When PH₃ on chlorine-treated α-Al₂O₃(0001) with 5.1/nm² terminal Cl and 5.1/nm² bridging OH (adsorbed without dissociation, 0.73/nm²) is calculated with r²SCAN+rVV10, the shortest adsorbate-surface P(ads)···H(surf) contact (non-bonded) is 2.28 angstrom and the largest change in P-H bond length on adsorption is -0.013 angstrom.